Simulation summary

We ran optB86b-vdW on hexagonal moly disilicide and found that its median energy of optical transitions is 2.865 eV. We ran HSE on ScInSe2 (space group R-3m) and found that its mean atomic volume is 26 Å^3/atom. We ran HSE on a (11-20)-oriented surface of ordered Cd0.8Zn0.2S0.8Se0.2 (space group R3m) (6.1 Å film) and found that its nearest-neighbor distance averaged over all atoms is 2.441 Å, its separation of the film's two opposite outermost atomic planes is 4.395 Å and its separation of the closest pair of atoms is 2.261 Å. When ordered Au2C3Se1.5S1.5 (space group P1) is calculated with HSE (remark: doubtful: it includes the strain energy of another functional's geometry), the E_mix (ref. Au2C3S3 and Au2C3Se3, both P-1) is -1.518 meV/atom. We ran HSE on the (001) surface of MnSb2 (space group Pa-3) (9.7 Å film) (remark: doubtful) and found that its work function Φ is 4.4 eV. We ran PET-OMAD-S (machine-learned potential) on Y4PdAg2Ga (space group R-3m) (remark: without LO-TO splitting) and found that its highest phonon wavenumber at q = 0 (without LO–TO splitting) is 161 1/cm. When TaW3Mo4 (space group Immm) is calculated with r²SCAN, the density of states within about 0.2 eV of the Fermi energy is 0.454 states/eV per atom. We ran r²SCAN on the neutral point defect Al_Pt in Y4PtAl3 (space group Pmm2) (32-atom cell) and found that its average outward relaxation of the first-neighbor shell around the defect is 0.090 Å and its largest atomic shift in the host crystal is 0.141 Å. When the point defect Al_Si (9-fold site) in ScRh3Si7 (space group R-3c) (1 in 28) is calculated with r²SCAN, the density of states within about 0.4 eV of the Fermi energy is 0.094 states/eV per atom. When a (10-10)-oriented surface of Mn3Rh2Pt (space group P-3m1) (3.7 Å film) is calculated with r²SCAN, the net magnetization is 2.5 Bohr magnetons per atom. We ran HSE06+D3(BJ) on the neutral point defect Bi_Se (next to 6 Sb) in BiSb5Se3Te6 (space group P3m1) (45-atom cell) and found that its theoretical energy gap between occupied and unoccupied states is 0.000 eV. When Sc2MoCr (space group P4mm) is calculated with DFT-LDA, the density of states within about 0.4 eV of the Fermi energy is 1.063 states/eV per atom. We ran SevenNet-l3i5 (machine-learned potential) on the point defect Zn_Cu in Cu2Cr3SbS8 (space group R-3m) (1 in 4) and found that its energy of substitution is -0.7 eV. We ran PET-MAD-S 1.6 (machine-learned potential) on TlIn3Ga4C6 (space group Pm) and found that its largest normal-mode wavenumber at the simulation cell's Brillouin-zone center is 684.8 1/cm. We ran MS1 on Nb5WCN5 (space group Cm) and found that its density of states within about 0.4 eV of the Fermi energy is 0.209 states/eV per atom. When a sheet of HfZrS4 (space group C2/m) (1 layer) is calculated with HISS, the ionization potential (IP) is 7.5 eV. When a (100)-oriented surface of CaMg2Cu4 (space group I4/mmm) (16.4 Å film) is calculated with r2SCAN+rVV10 (remark: doubtful: it includes the strain energy of another functional's geometry), the surface energy is 1.4 J m-2. We ran GGA-PBEsol on the (11-20) surface of Ba2SeTe (space group R-3m) (14.3 Å film) and found that its CBM depth below vacuum is 2.5 eV. We ran optPBE-vdW on the point defect Ti_Nb (next to 2 Nb, 4 Ni and 6 Rh) in NbRhNi (space group Amm2) (25% Ti) and found that its density of states within about 0.4 eV of the Fermi energy is 0.742 states/eV per atom. When Na3SbCo2O6 (space group C2/m) is calculated with PET-OMat-S (machine-learned potential), the frequency of the lowest Γ-point optical mode (negative values denote imaginary frequencies) is 133.0 1/cm. When the neutral point defect V_Zr in LaZrPd6 (space group P4/mmm) (32-atom cell) is calculated with GGA-PBEsol (remark: doubtful), the density of states within about 0.4 eV of the Fermi energy is 0.551 states/eV per atom. We ran HSE06+D3(BJ) on the neutral point defect V_Ti in TiPtS3Se (space group Cm) (36-atom cell, from the pure elements) (remark: doubtful: it includes the strain energy of another functional's geometry) and found that its defect formation enthalpy ΔHf is 6.6 eV. When W2AlGaSe8 (space group Cm) is calculated with GGA-PBEsol, the mean atomic volume is 21 Å^3/atom. When Hf2TeSH2Br2 (space group Pm) is calculated with rev-vdW-DF2, the E_mix (ref. HfSHBr and HfTeHBr, both R3m) is 4.649 meV/atom.